## NiPt5 [C2/m]
r2SCAN meta-GGA results
shear elastic modulus: 77.4 GPa
Young's modulus: 210 GPa
Poisson's ratio: 0.36
D$_{calc}$: 19.4 g/cm^3
hydrostatic bulk modulus: 248 GPa
universal elastic anisotropy index: 0.39

## calcium palladium silver arsenide Ca$_{2}$Pd$_{3}$AgAs$_{4}$ [P-4m2]
r2SCAN meta-GGA results
shear elastic modulus: 23.0 GPa
Young's modulus: 63.9 GPa
Poisson's ratio: 0.39
D$_{calc}$: 6.84 g/cm^3
hydrostatic bulk modulus: 92.9 GPa
universal elastic anisotropy index: 0.13